formula, symmetry, system, theory, result
rock-salt RbH, Fm-3m, -, r²SCAN and r²SCAN+rVV10, static permittivity 7.1
CrSc2MnO6, "P21/c, #14", -, r²SCAN+U, highest phonon frequency 734 cm-1; highest longitudinal phonon frequency at gamma 732 cm-1; mean phonon frequency 384 cm-1; Debye temperature of the mean phonon frequency 736 K; widest phonon gap 0 cm-1; zero point energy 71.4 meV/atom
ordered Cd0.2Zn0.8Se, "R3m, #160", at 300 K, r²SCAN, median free path (heat carriers) 69 nm; median speed (heat carriers) 2.1 km/s; median lifetime (heat carriers) 32 ps
Sn2Ag3Si3P6, "I-43m, #217", at 600 K, r²SCAN, median free path (heat carriers) 7.2 nm; median speed (heat carriers) 1.8 km/s; median lifetime (heat carriers) 3.6 ps
Y3SbO7, "Cmcm, #63", -, r²SCAN, vibrational free energy (50 K) 64 meV/atom; vibrational free energy (100 K) 63 meV/atom; vibrational free energy (200 K) 53 meV/atom; vibrational free energy (298 K) 37 meV/atom; vibrational free energy (600 K) -51 meV/atom; vibrational free energy (1000 K) -224 meV/atom
Ga4SnO8, C2/m, -, r²SCAN, electronic permittivity 3.64; ionic permittivity 6.04; refractive index 1.91; birefringence 0.079; reflectance below the gap 0.097; electronic polarisability 16.8 Å³ per formula unit
TlCuHfSe3, Cmcm, at 300 K, r²SCAN, cubic forces at classical thermal displacements percent of harmonic 22; four phonon percent of heat carrying phonons scattering 21; tunnelling percent of conductivity 16
ZrP2O6F2, "P-3m1, #164", -, r²SCAN+rVV10, energy of formation -2.98 eV per atom
ordered Zr0.5Ti0.5Se2, "P2/m, #10", conduction electrons, HSE06+SOC, "highest power factor over relaxation time (with a coefficient of at least 100 microvolt per K, 300 K) 16 ×10¹⁰ W/(m K² s)"
ordered Mg0.2Zn0.8Se, "P3m1, #156", -, r²SCAN, powder d 8.63 pm/V; largest d with pump and harmonic polarised alike 15.8 pm/V; Miller ratio 0.075 pm/V
SnCuLa3Se7, "P63, #173", -, r²SCAN+rVV10, mean phonon frequency (La) 103 cm-1; mean phonon frequency (Cu) 131 cm-1; mean phonon frequency (Sn) 148 cm-1; mean phonon frequency (Se) 139 cm-1
W2ScYN6, "C2/c, #15", at 300 K, r²SCAN, median free path (heat carriers) 81 nm; median speed (heat carriers) 2.8 km/s; median lifetime (heat carriers) 27 ps
Nb2Ba3O7, "I4/mmm, #139", -, r²SCAN, superconducting temperature at other mu star (0.10) 0.00 K; superconducting temperature at other mu star (0.16) 0.00 K
Mn2SrBa4O9, "P321, #150", -, r²SCAN+U and HSE06, elastic constant (C11) 152 GPa; elastic constant (C12) 64.7 GPa; elastic constant (C13) 47.4 GPa; elastic constant (C33) 227 GPa; elastic constant (C44) 39.4 GPa; elastic constant (C14) 0.1 GPa
In2CuAgTe4, "I-42m, #121", -, HSE06+SOC, undoped Seebeck coefficient (300 K) -609 μV/K; undoped Seebeck coefficient (600 K) -307 μV/K; undoped Seebeck coefficient (900 K) -212 μV/K
NbLaBa2O6, "C2/m, #12", holes, r²SCAN+SOC, Seebeck coefficient at 600 K (doping 1e+18 per cm³) 828 μV/K; Seebeck coefficient at 600 K (doping 1e+19 per cm³) 630 μV/K; Seebeck coefficient at 600 K (doping 1e+20 per cm³) 432 μV/K; Seebeck coefficient at 600 K (doping 1e+21 per cm³) 236 μV/K